Simulation summary

crystal, space group, method, vibrational free energy at 50 K [meV atom⁻¹], vibrational free energy at 100 K [meV atom⁻¹], vibrational free energy at 200 K [meV atom⁻¹], vibrational free energy at 298 K [meV atom⁻¹], vibrational free energy at 600 K [meV atom⁻¹], vibrational free energy at 1000 K [meV atom⁻¹]
Nd4N2Te3, Pnma, r2SCAN+rVV10, 34, 28, 5, -28, -171, -419
Cs2SeBr4, I4/mmm, r2SCAN+rVV10, 13, 3, -34, -82, -274, -590
K2AuSb, Cmcm, r2SCAN+rVV10, 15, 6, -28, -73, -257, -560
Bi6Sr4O19, I23, DFT (r2SCAN), 56, 54, 41, 20, -82, -274
La2O4, Immm, DFT (r2SCAN), 52, 50, 37, 16, -88, -283
MgP4, P2_1/c, DFT (r2SCAN), 53, 51, 41, 22, -75, -260
Ga3Na4Ge3O12Cl, P-43n, DFT (r2SCAN), 66, 64, 53, 34, -60, -239
BiSbTe3, P2_1/m, r2SCAN+rVV10, 13, 3, -32, -79, -268, -579
SnSb4Se7, P-3m1, r2SCAN+rVV10, 18, 10, -19, -60, -231, -517
calcio-olivine (Ca2SiO4), -, DFT (r2SCAN), 77, 76, 69, 55, -22, -179
Cu2FeF6, P21/c, r2SCAN+U, 47, 45, 32, 10, -97, -297
PbSe, Cm, r2SCAN+rVV10, 14, 5, -30, -76, -263, -571